Computed values

Al-terminated θ-CuAl2(110) / 7 atomic planes of Ti-terminated rock-salt TiN(111) / Al-terminated θ-CuAl2(110) junction, bottom-to-top order, 7:19:7 commensurate interface supercell (surface cells per layer), max. strain 1.8%, layer-to-layer twist of close-packed rows 10°, then 10°
functional: r²SCAN
remark: this method missed its lab check; an idealized interface; a lead's crystal is distorted beside the interface
work of adhesion at the bottom CuAl₂/TiN interface: 3.12 J m⁻²

the Si-terminated fluorite CoSi2(111) / 3 atomic planes of Ta-terminated rock-salt TaN(111) / Si-terminated fluorite CoSi2(111) junction, listed from the bottom up, matched at 9:13:9 surface cells, strained by up to 0.4%, each crystal's close-packed rows turned from the last one's by 14° then 14°, the two leads aligned
functional: r²SCAN
remark: this method missed its lab check; an idealized interface
work of adhesion at the bottom CoSi₂/TaN interface: 3.98 J m⁻²